DFT results

According to r²SCAN, cubic ZnS (F-43m) with Cl/(Cl+S) = 6.25% (1.6×10²¹ cm⁻³) (periodic charge-neutral doping, pristine r2SCAN lattice constants) (remark: not checked against measurements) has a difference in Fermi level depth in the conduction band (with SOC minus without, undoped host, rigid bands, equal electron count) of 0.000 eV. At the r²SCAN level, Si<sub>3</sub>Ge (space group P-4m2) in which Bi replaces 1.04% of the Si atoms (3.8×10²⁰ cm⁻³) (ordered alloy, periodic neutral dopants, 2Si+2Ge neighbor site, undoped r2SCAN lattice parameters, site sym. mm2) (remark: not checked against measurements; another form is close in energy, and other methods may prefer it) shows a difference in Fermi level depth in the conduction band (with SOC minus without, undoped host, rigid bands, equal electron count) of -0.001 eV.